Computed values

When the reaction O-SiH(NMe2)2* + Me2NNH2 → O-SiH(NMe2)(NHNMe2)* + HNMe2 (co-reactant's ligand exchange; following O-H* + SiH(NMe2)3 → O-SiH(NMe2)2* + HNMe2; the grafted Si is bonded to one O of the surface) on SiO₂(101) (α-cristobalite, 4.9 single silanols/nm²) (1.63 nm² cell) is calculated with HSE06-D3(BJ)//r²SCAN+rVV10 (remark: not checked against measurements), the reactant E_ad (negative for exothermic adsorption) is -1.07 eV, the overall reaction energy ΔE (isolated reactants → isolated products) is 0.00 eV, the reaction energy at the best site found, after byproduct desorption and relative to the separated reactants is -0.21 eV, the relative energy of the adsorbed product state before desorption (separated reactants = 0) is -0.71 eV and the desorption energy of the gaseous byproduct is 0.71 eV. When an N atom (bonded to 1 Si at 1.78 Å and 3 Ga at 1.89 to 1.99 Å; 1.9 Å from the defect's centre; 0.9 Å into the GaN from the interface) at a Ga dangling bond (backed by three N) (charge +1; 1.0 Å into the GaN from the interface) in a stack of GaN(1-100)–SiO₂ interface structure is calculated with r²SCAN ΔSCF on HSE06 geometries (remark: atoms' shifts narrowly missed their lab check; one small model of the interface), the N 1s core-level shift relative to the mean binding energy inside defect-free GaN is 1.07 eV. When an O atom (neighbours Zn at 1.91 Å (which has 4 O), Zn at 1.98 Å (5 O), In at 2.06 Å (3 O); 1.89 Å from the defect) at an O vacancy with one H 4.2 Å away (charge -1; as H on metal; the missing O was bonded to 2 In and 2 Zn; the metals nearest to the vacant site are In at 1.6 Å, Zn at 2.0 Å, Zn at 2.5 Å, In at 3.1 Å and Zn at 3.3 Å) in In-Zn-O in the amorphous phase (In:Zn at. ratio 1:2) is calculated with HSE06 on r²SCAN geometries (remark: such values missed their lab check; a learned potential made the glass; it may ionize in a larger cell; metals trap two of the electrons, and in HSE06 such forms are almost never as stable as charge +1), the ¹⁷O quadrupole coupling constant (C_Q) is 4.98 MHz and the asymmetry parameter η of the electric field gradient tensor is 0.48. We ran PBE0-D3(BJ)/SMD//B3LYP-D4 on aqueous cleavage of the Ge-O bond in Ge(GeH₃)(OH)₂-OGeH₃ (cluster model of germanium's native oxide) by H₃PO₄ (3 further explicit waters, etchant at 1 mol/L, associative path) (remark: this method missed its lab check; no saddle was found, so a constrained structure stands in for it) and found that its G_rel(TS2) at 25 °C (Ge–O bond rupture, isolated reactants = 0) is 26.5 kJ/mol. We ran HSE06 on r²SCAN geometries on bromine-doped CdTe (F-43m) with a dopant concentration of 9.0×10²⁰ atoms/cm³ (6.25% of the tellurium replaced) (periodic array of neutral dopants, at the undoped r2SCAN+rVV10 lattice, no spin-orbit coupling) (remark: this method missed its lab check) and found that its theoretical doped-minus-undoped band gap difference using the host-like band edges is -0.126 eV. When Co substituting for Ga at a c-type threading screw dislocation (TSD) in gallium mononitride (#186) (Burgers vector [0001], line along [0001], lowest core structure found, one defect per 10.4 Å of line) is calculated with r2SCAN meta-GGA, the shortest interatomic distance from Co in the bulk crystal (charge state -1) is 2.01 Å, the Löwdin atomic charge on Co in the bulk (q = -1) is 1.22 e and the local magnetic moment of Co in the bulk host, charge state -1 (Hirshfeld partitioning) is 2.50 Bohr magnetons. We ran ωB97X-D3(BJ) on the pre-reactive complex for the protonolysis reaction SiF₂(OH)₂ + H₂O → SiF(OH)₃ + HF in the gas phase (singlet) and found that its length of the Si–F bond that is cleaved in the reaction is 1.59 Å, its MBO(Si–F) for the bond broken during the reaction is 1.15, its length of the H–O bond that is cleaved in the reaction is 0.97 Å, its MBO(H–O) for the bond broken during the reaction is 0.98, its Si–O separation for the bond created by the reaction is 3.43 Å and its MBO of the Si–O bond that forms in the reaction is 0.02. We ran HSE06 hybrid DFT on a Li–W defect pair (LiZn–WIn) in indium gallium zinc oxide (#10) (Ga and Zn ordered in rows, charge +1, spin 1/2, on the In site with 6 O at a mean 2.19 Å, about C1 symmetry, nucleus: O with 1 W at 2.00 Å, 1 Zn at 2.06 Å and 2 In at 2.22 to 2.24 Å, 2.0 Å from the atom with the most spin) (remark: sensitive to the k-mesh) and found that its ¹⁷O A-tensor eigenvalue of smallest magnitude is 3.07 MHz, its oxygen-17 hyperfine interaction tensor eigenvalue with the middle absolute value is 3.21 MHz, its ¹⁷O A-tensor eigenvalue of largest magnitude is -15.2 MHz and its core-polarization contribution to the ¹⁷O isotropic hyperfine coupling constant is 2.78 MHz. When Ga_Si substitutional defect at a 30° Shockley partial with Si core in carborundum (#216) (Burgers vector 1/6⟨112⟩, line along ⟨110⟩, glide plane (111), core structure: glide set, with its core atoms paired along the line, one defect per 12.3 Å of line) is calculated with HSE06 on r²SCAN geometries (remark: the same calculation in r2SCAN missed its lab check in Si), the segregation energy from the bulk (charge state -1) to the dislocation core (charge state +1), Fermi level at mid-gap, sign chosen so that positive means attraction is 1.23 eV and the binding energy to the dislocation in charge state -1 (positive = attractive) is 0.44 eV. We ran r²SCAN on r²SCAN+rVV10 geometries on one triplet O2 molecule in Hf₂Si₂O₅N₂ with an amorphous structure (remark: not checked against measurements; a learned potential made the glass; the search can miss sites where the gas takes an electron or reacts; in some cells the gas is partly an ion, which semilocal DFT favours, or some of the gas's spin passes to the glass) and found that its dissolution energy at the most favourable site (referenced to the free gas, negative for binding, 5-cell median) is 0.33 eV. We ran optB86b-vdW on r²SCAN geometries on Zr migration by the vacancy mechanism in RhAl (Pm-3m) (on Rh's site, paired with a vacancy of Rh) (remark: the same calculation in r2SCAN missed its lab check; may not be converged with the cell's size; an upper bound) and found that its diffusion activation energy at constant vacancy concentration is 3.27 eV. We ran r2SCAN meta-GGA on an O atom (bonded to 2 In and 1 Ga; 3.08 Å from the defect) at an O vacancy holding two H (charge 0; as two H on metals; the missing O was bonded to 1 In, 1 Ga and 1 Zn; nearest metals Ga at 1.7 Å, Zn at 2.1 Å, In at 2.2 Å, Zn at 3.4 Å and Ga at 3.5 Å) in amorphous In-Ga-Zn oxide (In:Ga:Zn = 2:1:2) (remark: not checked against measurements; a learned potential made the glass; with the core hole its sign may differ) and found that its initial-state chemical shift of the O 1s binding energy from its mean in the defect-free film is -0.17 eV and its O 1s binding energy shift in the initial-state approximation, relative to the same atom without the defect is 0.07 eV. We ran PBEsol on r²SCAN geometries on Mg diffusion by exchange with a vacancy in tantalum(III) nitride (#189) (on Ta's site, paired with a vacancy of Ta) (remark: not checked against measurements; may not be converged with the cell's size) and found that its solute–vacancy binding enthalpy at 0 K (positive when the pair is bound) is -0.44 eV. When NH₂ on H-terminated Ge(110), all top-layer Ge dangling bonds capped by H (coverage 0.74 per nm², reacted: NH3 (with H from the surface, unbound)) is calculated with ωB97M-V//r²SCAN+rVV10 (remark: not checked against measurements; other products may be lower), the reactive adsorption energy from the gas (negative if exothermic) is -1.81 eV. When the reaction Me-amd* → CH3CNCH3* + CH3N* on Al-terminated Ni2Al3(10-11) (Me-amd: N,N'-dimethylacetamidinate) is calculated with rev-vdW-DF2, the N-C bond length in the transition state (breaking bond) is 1.96 Å, the ν_imag of the transition state (magnitude, slab frozen) is 298 cm-1, the net Bader charge on the adsorbate in the activated complex is -2.37 e and the ΔE_ZPE‡ for the forward reaction is -0.11 eV. We ran rev-vdW-DF2 on the reaction SiCl2F2* → SiCl2F* + F* on Si-terminated ZrSi2(021) (axes c < a < b) (remark: not checked against measurements) and found that its reaction energy for separately adsorbed reactants and products is -0.95 eV. When a single Si-for-B substitution adjacent to adsorbed atomic hydrogen in a monolayer of hexagonal BN in vacuum is calculated with r²SCAN+rVV10 with spin–orbit coupling (remark: the conduction band edge is a weakly bound state; such values missed their lab check), the charge-state transition level (1+/0) under the CBM is 6.89 eV. When a single Cl atom inserted into amorphous Ta₄N₅ (in one cell, at the most stable site, with nearby atoms Ta 2.48, Ta 2.54, Ta 2.59, Ta 2.64, Ta 2.67, N 2.76, N 2.81 Å away, without zero-point energy) is calculated with r2SCAN meta-GGA (remark: not checked against measurements; a most stable site has a host atom moved to another place, and a lower one may have been missed; a learned potential made the glass), the energy change per atom on dissolving from Cl₂ gas into the most stable site is -0.66 eV. When a Ga atom (bonded to 4 O; 3.50 Å from the defect) at an O vacancy with one H 3.5 Å away (charge -1; as H on metal; the missing O was bonded to 2 Ga and 1 Zn; the metals nearest to the vacant site are Ga at 1.3 Å, Ga at 1.8 Å, Zn at 2.1 Å, Ga at 3.2 Å and Ga at 3.5 Å) in amorphous Ga-Zn oxide (Ga:Zn = 2:1) is calculated with LAK on r²SCAN geometries (remark: such values missed their lab check; a learned potential made the glass; metals trap two of the electrons), the ⁷¹Ga QCC (C_Q) is -14.6 MHz. When a Ga atom (bonded to 1 H at 1.84 Å and 4 N at 1.98 to 2.04 Å; bonded to the added H; 4.2 Å into the Al0.25Ga0.75N from the interface at the Ga face (0001) of GaN) at interstitial H (charge -1; 4.8 Å into the Al0.25Ga0.75N from the interface at the Ga face (0001) of GaN) in a stack of fully strained Al₀.₂₅Ga₀.₇₅N on (0001) GaN is calculated with HSE06 ΔSCF (remark: atoms' shifts narrowly missed their lab check; one small model of the interface; the alloy is an ordered stand-in; includes this model's interface dipole), the Ga 2p core-level shift relative to the mean binding energy inside defect-free GaN is -0.58 eV. We ran HISS on near-interface C_O plus H in an a-HfO₂/a-InGaZnO₄ stack (0.9 Å into the amorphous InGaZnO4 from interface 1) (remark: one site in one model; a metastable level in HSE06; the glass itself may hold the carrier; includes a wider rearrangement of the stack; an unsure charge correction; the same calculation in HSE06 missed its lab check) and found that its thermodynamic charge-state transition energy (+4/+3) measured from the valence band top of amorphous InGaZnO₄ is 2.66 eV. When the band of the wag of H bonded to Hf and Si (mixed with the bend of SiH bonded to Hf and two O; bend of OH bonded to two Hf; the higher in wavenumber of 2 such; one mode per cell) at the reacting site after the step O-H* + SiH3(NSi2H6) → O-SiH3* + disilazane on hydroxylated monoclinic HfO2(-111), with 2.3 terminal OH and 2.3 bridging OH per nm² (1.3 nm² cell) is calculated with rev-vdW-DF2 (remark: such values missed their lab check in r2SCAN+rVV10; the product may have lower forms), the harmonic frequency is 885 cm-1. We ran RPBE//rev-vdW-DF2 on Al(CH₃)₃Cl* dissociation to Al(CH₃)₃* + Cl* on the (110) face of Al-terminated D0₂₃ (ZrAl3-type) ZrAl₃ and found that its activation energy from the adsorbed reactant is 0.60 eV. We ran optB88-vdW//rev-vdW-DF2 on CH₂CHCH₂* → CH₂CCH₂* + H* on δ-Ni₂Si(100) (b < a < c), Ni-terminated, 1.9 Cl nm⁻² precoverage (1.05 nm² cell) (remark: not checked against measurements; the layer rearranges into a higher form than its reference, and a lower one may exist) and found that its reaction energy for separately adsorbed reactants and products is 1.09 eV. When a B interstitial (Bᵢ) in zinc blende SiGe (an ordered alloy, net spin 0 μB at charge +1 and 1 μB at charge 0, in a metastable form at charge 0) is calculated with r2SCAN meta-GGA (remark: one charge is never the lowest (negative U); from an extrapolated curve; such barriers missed their lab check, and real ones can be far lower), the Marcus electron-capture barrier, q = +1 is 0.03 eV and the Marcus barrier for hole capture in charge state 0 is 0.71 eV. When the reaction Si3H8* → SiH3SiH2SiH2* + H* on Si-terminated NiSi2(111) precovered with 15.6 Ni per nm² (1.15 nm² cell) is calculated with harmonic transition-state theory on r²SCAN+rVV10//rev-vdW-DF2 (remark: the same calculation in rev-vdW-DF2 missed its lab check on clean surfaces' barriers; an adsorbate has partly split; it may split as it lands), the 200 °C forward rate constant, log10(k/s⁻¹) is 10.8, the 300 °C forward rate constant, log10(k/s⁻¹) is 11.3 and the 400 °C forward rate constant, log10(k/s⁻¹) is 11.6. When hafnium disilicide (#63) (C49 structure, axes c < a < b, in shear on (100) along [001], other stresses relaxed) is calculated with RPBE (remark: past the first instability in r2SCAN), the τ_true at shear strain γ = 14% is 13.3 GPa, the τ_true at shear strain γ = 17.5% is 14.8 GPa, the τ_true at shear strain γ = 21% is 15.6 GPa, the τ_true at shear strain γ = 24.5% is 15.7 GPa and the τ_true at shear strain γ = 28% is 15.2 GPa. When Ni at the Mo(110)/N-terminated wurtzite AlN(000-1) coincidence interface (most stable site, one solute atom per 0.84 nm², matched at 6:5 surface cells, rotated by 19.5°, AlN strained by 1.4% and -0.6%) is calculated with r2SCAN meta-GGA (remark: an idealized interface, with no sites tried inside the AlN), the minimum Ni-Mo distance from the solute is 2.47 Å, the minimum Ni-N distance from the solute is 2.70 Å, the minimum Ni-Al distance from the solute is 2.91 Å, the net atomic charge of the Ni solute (Bader) is -0.36 e, the Hirshfeld magnetic moment of the nickel solute is 0.00 Bohr magnetons and the Ni solute Voronoi volume is 14.9 Å3. When the reaction Al(CH3CH(CH2)CH3)F2* → AlF2* + CH3CH(CH2)CH3* on Al/Ru-terminated RuAl(110) is calculated with harmonic transition-state theory on optB88-vdW//rev-vdW-DF2 (remark: the same calculation in rev-vdW-DF2 missed its lab check on barriers), the 200 °C forward rate constant, log10(k/s⁻¹) is 11.0, the 300 °C forward rate constant, log10(k/s⁻¹) is 11.3, the 400 °C forward rate constant, log10(k/s⁻¹) is 11.5, the 300 °C reverse rate constant per site at unit coverages, log10(k/s⁻¹) is 10.1 and the log10 of the probability of reaction per surface impingement from the gas at 300 °C is 0.0. When an N vacancy complexed with added oxygen near the interface of a Si₂N₂O film with its Si(001) substrate (0.2 Å into the Si from interface 1) is calculated with r2SCAN meta-GGA (remark: one site in one model; not checked against measurements), the passivation energy E_pass vs. molecular O₂ (E_F = E_v + E_g/2 of Si, exothermic if negative) is -5.21 eV and the passivation energy ΔE_pass with H₂O as precursor and H₂ as by-product (negative = exothermic), E_F at midgap of Si is -2.72 eV. We ran harmonic transition-state theory on rev-vdW-DF2 on Ti(NH)I₃* → TiNI₃* + H* on N/Ti-terminated TiN(100) (remark: this method missed its lab check on barriers) and found that its 300 °C forward rate constant, log10(k/s⁻¹) is 0.0. When the reaction cyclo[CH(O)CHCHCHCH]* + O* → cyclo[CCHCH(O)CHCH]* + OH* on Rh(100) is calculated with rev-vdW-DF2 (remark: this method missed its lab check), the E_a relative to separately adsorbed reactants is 1.43 eV.